formula	system	theory	remark	log10 P (P in mol m⁻¹ s⁻¹ Pa⁻¹, dilute gas, 25 °C, median of 5 cells)	log10 P (P in mol m⁻¹ s⁻¹ Pa⁻¹, dilute gas, 200 °C, median of 5 cells)	log10 P (P in mol m⁻¹ s⁻¹ Pa⁻¹, dilute gas, 400 °C, median of 5 cells)	log10 P (P in mol m⁻¹ s⁻¹ Pa⁻¹, dilute gas, 900 °C, median of 5 cells)
glassy SiO2	one N2 molecule	transition-state theory on rev-vdW-DF2 on r2SCAN+rVV10 geometries	not checked against measurements; a learned potential made the glass; uncertain by an order of magnitude or more	-31.4	-25.4	-22.3	-19.0